Calculated properties

Crystal & Case & Method & Remark & Result \\
\hline
hydroxylated α-Al2O3(0001) surface with 15.3 bridging OH groups per nm² & band of the antisymmetric Al-C stretch of CH3 bonded to Al (the lower in wavenumber of 2 such; 2 modes per cell) at the reacting site after the step O-SiMe3* + Al2Me6 → O-Al2Me5* + SiMe4 (earlier: SiMe3(NMe2) binds at O-H and loses NMe2 as HNMe2), 1.4 nm² cell & r2SCAN+rVV10 & not checked against measurements; the product may have lower forms; less sure, as it couples to atoms that were held & infrared intensity (per cell, field normal to the surface) 37 km/mol \\
α-cristobalite SiO2(101) with a single-silanol density of 4.9 nm⁻² & band of the skeletal bend at C bonded to three C and Ru (mixed with the symmetric Ru-C stretch of C bonded to three C and Ru; C-C stretch of CH3 bonded to C; the 2nd highest in wavenumber of 4 such; one mode per cell) at the reacting site after the step O-H* + Ru(EtCp)(dmpd) → O-Ru(dmpd)* + EtCpH (dmpd = 2,4-dimethylpentadienyl), 1.6 nm² cell & PBEsol & not checked against measurements; the product may have lower forms; rough, from few k-points & infrared intensity (per cell, summed over both in-plane directions) 0.7 km/mol \\
Si0.5Ge0.5(100) with OH at each dimer's Si site and H at its Ge site, arranged on alternate sides of the dimer row & band of the Si-O stretch of OH bonded to Si (2 modes per cell) at the reacting site after the step O-H* + MoO2Cl2 → O-MoO2Cl* + HCl, 1.2 nm² cell & r2SCAN+rVV10 & not checked against measurements; one random arrangement of the alloy; the product may have lower forms & infrared intensity (per cell, field normal to the surface) 46 km/mol \\
bare copper (111) substrate & band of the bend of CH bonded to two C and Cu (mixed with the C-C stretch of CH bonded to two C and Cu; the 4th highest in wavenumber of 8 such; 2 modes per cell) at the reacting site after the step RuCp2 → Ru(C5H5)* + C5H5*, 0.9 nm² cell & PBEsol & not checked against measurements; the product may have lower forms & infrared intensity (per cell, field normal to the surface) 0.1 km/mol \\
Ir(111) with 0.25 ML of O in fcc hollows, (2×2) & band of the bend of CH bonded to two C and Ru (mixed with the skeletal bend at CH bonded to two C and Ru; the 6th highest in wavenumber of 7 such; 11 modes per cell) at the reacting site after the step RuCp2 → C10H9Ru* + H* (RuCp2 dissociates at a C-H bond of a ring), 1.0 nm² cell & PBEsol & not checked against measurements; the product may have lower forms & infrared intensity (per cell, field normal to the surface) 10 km/mol \\
clean Ge(001)-2×1 & band of the symmetric P-H stretch of PH2 bonded to Ge (one mode per cell) at the reacting site after the step PH3(g) → PH2* + H* (at the two atoms of one dimer (bare Ge and bare Ge)), 2.6 nm² cell & rev-vdW-DF2 & not checked against measurements; the product may have lower forms & infrared intensity (per cell, field normal to the surface) 0.2 km/mol \\
H/Si(111) (H-capped everywhere but the reacting site) & band of the rock of BH3 bonded to Si (2 modes per cell) at the reacting site after the step B2H6(g) → BH3* + BH3(g) (at two neighbouring top atoms (bare Si and bare Si)), 1.2 nm² cell & r2SCAN+rVV10 & not checked against measurements; the product may have lower forms & infrared intensity (per cell, field normal to the surface) 4.9 km/mol \\
β-phase Si3N4 (0001) surface with areal densities of 6.0 NH2/nm² and 6.0 NH/nm² & band of the Si-C stretch of CH3 bonded to Si (mixed with the skeletal bend at Si bonded to C and three N; symmetric Si-N stretch of NH bonded to two Si; the higher in wavenumber of 2 such; one mode per cell) at the reacting site after the step N-H* + SiMe2(NMe2)2 → N-SiMe(NMe2)2* + CH4, 1.5 nm² cell & rev-vdW-DF2 & not checked against measurements; the product may have lower forms & infrared intensity (per cell, field normal to the surface) 1.1 km/mol \\
hydroxylated (-111)-oriented monoclinic HfO2 surface with 2.3 × 10¹⁴ terminal and 2.3 × 10¹⁴ bridging OH per cm² & band of the O-H stretch of OH bonded to Hf (one mode per cell) at the reacting site before the step O-H* + MoOCl4 → O-MoOCl3* + HCl, 1.3 nm² cell & PBEsol & not checked against measurements; other bonds also changed, which the equation doesn't show & infrared intensity (per cell, field normal to the surface) 10 km/mol \\
bare molybdenum (110) substrate & band of the S-C stretch of CH2 bonded to C and S (one mode per cell) at the reacting site after the step EtSH → SEt* + H* (EtSH dissociates at a bond to H), 1.1 nm² cell & PBEsol & not checked against measurements; the product may have lower forms & infrared intensity (per cell, field normal to the surface) 1.3 km/mol \\
bare aluminum (111) substrate & band of the twist of CH2 bonded to C and Ru (mixed with the rock of CH2 bonded to C and Ru; the lower in wavenumber of 2 such; one mode per cell) at the reacting site after the step Ru(dmbd)(CO)3 → Ru(dmbd)(CO)2* + CO* (dmbd = 2,3-dimethylbutadiene), 1.1 nm² cell & rev-vdW-DF2 & not checked against measurements; the product may have lower forms & infrared intensity (per cell, field normal to the surface) 0.3 km/mol \\
bare ruthenium (0001) substrate & band of the W-C stretch of C bonded to O and W (mixed with the skeletal bend at C bonded to O and Ru; 2 modes per cell) at the reacting site after the step W(CO)5* → W(CO)4* + CO* (earlier: W(CO)6 dissociates at its bond to CO), 1.0 nm² cell & PBEsol & not checked against measurements; the product may have lower forms & infrared intensity (per cell, field normal to the surface) 5.5 km/mol \\